ThNBr (P4/nmm) | r2SCAN | compression modulus: 36 GPa